* Sc2Rh2Ga3Ge (space group Cm): DFT-r2SCAN atomic volume 16 Å³ per atom